First-principles data

1. ZrC (Fm-3m, No. 225), one O atom captured by the Zr monovacancy: PBEsol on rescaled r²SCAN geometries (remark: not checked against measurements; the lone vacancy reconstructs, with host C displaced off the lattice sites) log10 of the vacancies per host atom needed to trap half of the O (100 °C) -57.6, log10 of the vacancies per host atom needed to trap half of the O (400 °C) -31.5, log10 of the vacancies per host atom needed to trap half of the O (800 °C) -19.4
2. beta-Ga2O3 (C2/m), interstitial C: DD-RSH-CAM (remark: a lower state may be missing; this method missed its lab check) lowest stable charge -2 e
3. (100) face of β-ZrF4, ligand transfer F* + B(CH3)3 → CH3* + BF(CH3)2, which hands CH3 to a top Zr atom (originally bonded to 6 F), in-plane supercell area: 1.54 nm2: HSE06-D3(BJ)//r²SCAN+rVV10 (remark: not checked against measurements) adsorption energy before reaction (negative if bound) -0.31 eV, reaction energy (from the separated reactants to the separated products) 0.71 eV, reaction energy (from the separated reactants to the adsorbed products, before desorption) -0.02 eV, desorption energy of the gaseous product 0.74 eV
4. rearranged form of amorphous Al2O3 with F, one impact of a neutral 50 eV Ar atom, incident along the normal, aimed at a point 0.1 Å from the highest Al atom, on a line that passes 0.84 Å from F 1.3 Å above the top and 0.10 Å from Al at the top, slab at 0 K, depths below the host's highest atom, negative above it: r²SCAN molecular dynamics (remark: one trajectory, not a mean; a learned potential made the glass) gain in potential energy (at 36.5 fs) 11.57 eV, gain in potential energy (at 51.8 fs) 20.04 eV, gain in potential energy (at 70.7 fs) 26.80 eV, gain in potential energy (at 116 fs) 24.87 eV, gain in potential energy (at 138 fs) 25.99 eV, gain in potential energy (at 178.2 fs) 24.02 eV
5. amorphous ternary oxide containing indium and gallium in a mole ratio of 2 to 1, O atom (bonded to 1 In and 2 Ga; to 2 In and 2 Ga without the defect; 2.74 Å from the defect) at interstitial H (charge -1; as H on metal; nearest metals In at 1.8 Å, In at 2.0 Å, Ga at 2.4 Å, Ga at 3.3 Å and Ga at 3.6 Å): HSE06 on r²SCAN geometries (remark: such values missed their lab check; a learned potential made the glass; usually not the lowest form at this charge) quadrupole coupling C_Q of ¹⁷O 5.55 MHz
6. cleavage of the Si-N bond in SiF3-NHSiF3 (a Si3N4 model cluster) by aqueous F⁻, 3 extra explicit H2O, [etchant] = 1 M, associative pathway: ωB97M-V/C-PCM//B3LYP-D4 (remark: this method missed its lab check; ωB97M-V's Si-N barriers are far below those from measured etch rates) Gibbs energy barrier at 25 °C (largest rise from the reactants or any minimum reached first) 57.7 kJ/mol, log10 of the Eyring rate per bond in s⁻¹ (25 °C, 1 mol/L of etchant) 2.7
7. single Cl atom inserted into amorphous Ta50C25N25, average over simulation cells, zero-point energy not included: PBEsol on rescaled r²SCAN geometries (remark: not checked against measurements; a site's energy may be too low, if the glass itself settled; a most stable site has a host atom moved to another place, and a lower one may have been missed; the glass itself settled at a site, which makes this unsure; a learned potential made the glass) solution energy at the most stable site (per atom, from Cl2 gas) -0.92 eV
8. intermediate complex in the ligand exchange ReF6 + AlI3 → ReF5I + AlFI2 in the gas phase, 2S+1 = 2, both reacting bonds (old and new) present: PW6B95-D3(BJ)//ωB97X-D3(BJ) (remark: not checked against measurements; strong spin-orbit coupling is left out) enthalpy at 298 K relative to the separated reactants -31.5 kJ/mol